Calculated properties

According to r2SCAN, the Ta-Nb-Mn compound Ta<sub>2</sub>NbMn (P4/mmm, #123) has a mean interband ε2 from 800 to 2500 nm of 34.
According to r2SCAN+U, sodium copper trifluoride (P2<sub>1</sub>/c, #14) has a formation energy of -2.35 eV/atom.